Simulation summary

SnGeSi(010) surface (Cm), H-passivated thin film, t = 6.3 Å; HSEsol; EA 3.14 eV
Ge3Si(110) surface (C2/m), H-passivated thin film, t = 11.4 Å; PBEsol; EA 3.52 eV
Cd2ZnS2Se(100) surface (Imm2), film thickness 6.1 Å; HSE06@PBE; EA 3.71 eV
orthorhombic perovskite CdSnO3(001) surface, film thickness 11.0 Å; PBE; EA 5.89 eV
LaTaO4(100) surface (I-4m2), film thickness 8.0 Å; PBE; EA 2.32 eV
CdBiO2Cl (P21/m), two-dimensional structure, 1-layer-thick film; PBE+D3(BJ); EA 3.72 eV
stishovite (SiO2) (P42/mnm), (001) surface, 5.4 Å film; PBEsol; EA 3.76 eV [experimental value: SiO2 (phase not stated): electron affinity 0.9 eV]
Bi3SbS3Te3 (Pm), sheet, 1 layer; PBE+D3 (remark: doubtful); EA 4.67 eV
Sc2GaN3(10-10) surface (P-3m1), film thickness 10.8 Å; PBEsol; EA 3.28 eV
GaAlP2 (P-4m2), (100) surface, 9.7 Å film; PBEsol; EA 4.49 eV
BiSbTe3, two-dimensional structure; PBE+D3(BJ); EA 4.26 eV
GaAl2N3, slab model of the (010) surface, around 14 Å thick, {110} surface in the parent cubic setting, substitutional In on the outermost Al sites; PBEsol; EA 4.28 eV
ScAlN2(11-20) surface (P3m1), film thickness 6.7 Å; revPBE; EA 1.57 eV
SnSSe (P3m1), sheet, 1 layer; revPBE+D3(BJ) (remark: doubtful); EA 5.22 eV
In2TeSe (P3m1), two-dimensional structure, number of layers: 2; PBEsol+D3; EA 4.44 eV
Cd2SeS(100) surface (Pmn21), film thickness 8.6 Å; HSE06@PBE; EA 4.14 eV
AlBN2(010) surface (Pmc21), film thickness 15.1 Å; vdW-DF; EA 3.06 eV
SnSi3(010) surface (Fmm2), H-passivated thin film, t = 19.2 Å; RPBE; EA 3.63 eV
CdTe(110) surface, film thickness 11.7 Å; revPBE+D3(BJ); EA 3.86 eV [experimental value: CdTe (zinc blende, F-43m): electron affinity 4.28 eV (300 K)]
CdZnO2 (Cm), (010) surface, 5.1 Å film; LDA; EA 4.95 eV
HgZnTe2(11-20) surface (R3m), film thickness 11.3 Å; HSE06; EA 4.06 eV
CdHgSSe(11-20) surface (R3m), film thickness 4.2 Å; LDA; EA 4.27 eV
BeCdSn2P4 (I-4), (100) surface, 5.7 Å film; PBE; EA 3.74 eV
Na2BrF (P4/mmm), (110) surface, 11.2 Å film; PBE; EA 2.08 eV